{"compound": "SrP2S6", "space_group": "C2/c", "method": "r²SCAN+rVV10", "mean on site force constant (Sr) [N/m]": 53, "mean on site force constant (P) [N/m]": 363, "mean on site force constant (S) [N/m]": 153}
{"compound": "CuTbB5O10", "space_group": "Ibam, no. 72", "method": "r2SCAN meta-GGA", "mean on site force constant (Tb) [N/m]": 244, "mean on site force constant (Cu) [N/m]": 216, "mean on site force constant (B) [N/m]": 601, "mean on site force constant (O) [N/m]": 403}
{"compound": "AlBaGeF", "space_group": "P4/nmm, no. 129", "method": "r2SCAN meta-GGA", "mean on site force constant (Ba) [N/m]": 90, "mean on site force constant (Al) [N/m]": 101, "mean on site force constant (Ge) [N/m]": 106, "mean on site force constant (F) [N/m]": 61}
{"compound": "Hf2ZrC2", "space_group": "R-3m", "method": "r2SCAN meta-GGA", "mean on site force constant (Hf) [N/m]": 231, "mean on site force constant (Zr) [N/m]": 273, "mean on site force constant (C) [N/m]": 217}